| Formula | Space group | Case | Theory | Result | expt. |
|---|---|---|---|---|---|
| CoMnCa2O6 | P4/mmm, no. 123 | - | PBEsol | ΔEf -2.1 eV atom⁻¹ | - |
| Fe5Mn3 | Cmm2, no. 35 | - | LDA | theoretical E_gap 0.0 eV | - |
| MgTiO3 (magnesium titanate) | P4mm, no. 99 | at 10 GPa | r2SCAN | unit-cell parameter a 3.660 angstrom; c 4.156 angstrom; ρ 3.585 g/cm^3; mean nearest-neighbor separation 1.865 angstrom; minimum first-shell distance around Mg 2.050 angstrom; maximum first-shell Mg–neighbour separation r_max 2.050 angstrom | MgTiO3 (R-3) at ambient pressure: density = 3.85 g/cm³ |
| tetragonal lead titanate | P4mm, no. 99 | +0.8% biaxial strain in the (001) plane | revTPSS | E_strain 1.168 meV/atom; avg. in-plane stress (+ = tension) 2.349 GPa | - |
| ordered In0.5Al0.5N | P3m1, no. 156 | - | HSE06 | theoretical minimum direct band gap 1.730 eV | In0.5Al0.5N (alloy, wurtzite, P63mc): optical gap = 2.56 eV (film, sputtered on sapphire, degenerate n-type 10^20-10^21 cm-3, Burstein-Moss shifted) |
| Ga5As4Sb | Cm | +1.5% uniaxial strain along [010] | PBEsol | unit-cell parameter a 13.51 angstrom; cell parameter along the b axis 4.153 angstrom; c 9.971 angstrom; ρ 5.273 g/cm^3; mean nearest-neighbor separation 2.480 angstrom; minimum first-shell distance around Sb 2.604 angstrom | - |
| ZB indium phosphide | - | -1% uniaxial strain along [111] | WC | hole effective mass mh* harmonically averaged over directions 0.110 mₑ | unstrained InP (F-43m): hole mass = 0.64 m_e (density-of-states) |
| Zn3Se2Te | P3m1, no. 156 | - | PW91 | theoretical minimum direct band gap 0.581 eV | - |